Calculated properties

## Langmuir–Hinshelwood step cyclo[CH(O)CH$_{2}$CHCHCHCH](a) + O(a) → cyclo[CCHCH$_{2}$CH(O)CHCH](a) + OH(a) over Ru(10-15)
r2SCAN+rVV10//rev-vdW-DF2 results
remark: not checked against measurements
ΔE$_{rxn}$ (species adsorbed separately): 0.46 eV

## bare Cu(111) slab, reaction [CH3S]* + Ru(EtCp)2 → EtCp* + [CH3S]Ru(EtCp)* (Ru(EtCp)2 = bis(ethylcyclopentadienyl)ruthenium) at a full inhibitor layer of methanethiol (bound by MeSH → CH3S* + ½ H2; 6.1 per nm²), 1.48 nm² cell
rev-vdW-DF2//r2SCAN+rVV10 results
remark: not checked against measurements; a product has no bond to the surface, and might desorb
final-state energy with products adsorbed, relative to reactants at infinite separation: 1.01 eV